According to PBEsol on rescaled r2SCAN geometries, one bromine atom captured by a single vacancy in W (tungsten) (Pm-3n) (lowest-energy W site, Br coordinated by 10 W) (remark: not checked against measurements) has an Eb of interstitial Br to the vacancy (no ZPE, Eb > 0 for attraction) of 7.89 eV and a vacancy trap binding energy for the bromine interstitial (attraction positive, r2SCAN ZPVE included) of 7.92 eV.

At the PBEsol on rescaled r2SCAN geometries level, the bound Br–vacancy pair, with the vacancy on the N site, in WN (tungsten mononitride) (Pm-3m) (4 W and 8 N around the bromine atom) (remark: not checked against measurements; the lowest interstitial has a host atom off its site, which may take a high barrier to reach; in the undisturbed crystal it would dissolve less, bind to vacancies much more strongly and perhaps move faster; the small cell strains the interstitial, raising its energy; the small cell strains the trapped impurity, raising its energy) shows an Eb of interstitial Br to the vacancy (no ZPE, Eb > 0 for attraction) of 2.84 eV and a vacancy trap binding energy for the bromine interstitial (attraction positive, r2SCAN ZPVE included) of 2.84 eV.